r²SCAN predicts that Cs3CuF6 in P-1 (at 2 GPa) has a net magnetic moment μ of 0.20 μB per atom.